Simulation summary

orthorhombic BeK2Te2 (Ibam, orthorhombic) was studied in r2SCAN+rVV10, where its Be–Te nearest-neighbor distance equals 2.51 Å and its K–Be nearest-neighbor distance equals 3.44 Å.
cubic Pd3BaNa4F12 (Im-3, cubic) was studied in r²SCAN, where its Pd–F nearest-neighbor distance equals 2.00 Å, its Na–F nearest-neighbor distance equals 2.24 Å and its Ba–F nearest-neighbor distance equals 2.87 Å.
monoclinic FrLaSe2O6 (C2/c, monoclinic) was studied in r²SCAN, where its Se–O nearest-neighbor distance equals 1.69 Å, its La–O nearest-neighbor distance equals 2.47 Å and its Fr–O nearest-neighbor distance equals 3.04 Å.
tetragonal Pd6NiTa (I4/mmm, tetragonal) was studied in r²SCAN, where its Ni–Pd nearest-neighbor distance equals 2.66 Å, its Ta–Pd nearest-neighbor distance equals 2.66 Å and its minimum Pd–Pd interatomic distance equals 2.75 Å.